Simulation summary

LaHfIr2 (space group P4/mmm) by r²SCAN → density of states within about 0.2 eV of the Fermi level 0.771 states/eV per atom, mean Fermi velocity 3.542 10⁵ m/s, Drude plasma energy (mean over directions) 4.986 eV, Drude plasma energy (in the basal plane) 5.041 eV, Drude plasma energy (along c) 4.873 eV, resistivity times mean free path, ρλ (mean over directions) 10.55 10⁻¹⁶ Ω m²
ScPtCd (space group I4mm, tetragonal), lattice parameters set to ScPtAu values by PBEsol → density of states within about 0.2 eV of the Fermi level 0.322 states/eV per atom, mean Fermi velocity 5.319 10⁵ m/s, Drude plasma energy (mean over directions) 3.901 eV, Drude plasma energy (in the basal plane) 4.429 eV, Drude plasma energy (along c) 2.533 eV, resistivity times mean free path, ρλ (mean over directions) 19.04 10⁻¹⁶ Ω m²
ScIn3 (space group I4/mmm), on the lattice of YIn3 by mBEEF → density of states within about 0.2 eV of the Fermi level 0.560 states/eV per atom, mean Fermi velocity 7.133 10⁵ m/s
BaMgF₂ (space group R-3m, rhombohedral) by LDA → density of states within about 0.2 eV of the Fermi level 0.115 states/eV per atom, shear modulus (Hill average) 17.64 GPa, Young's modulus (Hill average) 47.56 GPa, elastic constant C11 81.77 GPa, elastic constant C12 45.36 GPa, elastic constant C13 37.19 GPa
NbGe2 (space group Fddd) by HSE06 → density of states within about 0.2 eV of the Fermi level 0.264 states/eV per atom, shear modulus (Hill average) 105.2 GPa, Young's modulus (Hill average) 257.6 GPa, Poisson's ratio (Hill average) 0.224, longitudinal speed of sound in a polycrystal 6.015 km/s, transverse speed of sound in a polycrystal 3.589 km/s
SrInF₆ (space group Fm-3m, cubic), lattice parameters set to CaInF₆ values by HSE06 (remark: doubtful: the cells may be in different spin or electronic states, so their differences needn't come from the stated change) → density of states within about 0.2 eV of the Fermi level 0.692 states/eV per atom
CaAlLaAg (space group P4mm, tetragonal) by r²SCAN+SOC (remark: doubtful) → density of states within about 0.2 eV of the Fermi level 0.612 states/eV per atom, mean Fermi velocity 2.901 10⁵ m/s
Hf₃Ni₂Ga (space group P4/mmm, tetragonal) by AM05+SOC → density of states within about 0.2 eV of the Fermi level 0.793 states/eV per atom